crystal  symmetry  case  method  remark  result
rhombohedral YOF  R-3m  Si on O's site  r2SCAN  this charge state isn't settled  m_loc(Si), q = +1, PAW-sphere projection 0.25 μ_B; m_loc(Si), q = -1, PAW-sphere projection 0.24 μ_B; m_loc(Si), q = -3, PAW-sphere projection -0.01 μ_B
WO3  P21/c  Si on W's site  r2SCAN  this charge state isn't settled  m_loc(Si), q = +1, PAW-sphere projection -0.01 μ_B
GaAl7N8  Cm, #8  Si_N center, an ordered alloy, on the 2a site with 3 Al + 1 Ga neighbours at a mean 1.91 Å  r2SCAN  the spin is unsure; this charge state isn't settled  m_loc(Si), q = +2, PAW-sphere projection 0.68 μ_B; m_loc(Si), q = +1, PAW-sphere projection 0.45 μ_B